Calculated properties

PBEsol predicts that Pb$_2$Sn$_4$Se$_3$Te$_3$(110) surface [P2/m, monoclinic] (d$_{slab}$ = 7.6 Å) has an IP of 4.86 eV.